Calculated properties

With PW6B95-D3(BJ)//ωB97X-D3(BJ), we obtain for the reactant complex of the gas-phase ligand exchange Ru(Me-amd)2(CO)2 + SiH2I2 → Ru(Me-amd)I(CO)2 + SiH2IN(C(CH3)(NCH3))(CH3) (singlet; Me-amd: N,N'-dimethylacetamidinate) (remark: not checked against measurements) a relative enthalpy ΔH at 298 K (isolated reactants taken as zero) of -54.2 kJ/mol.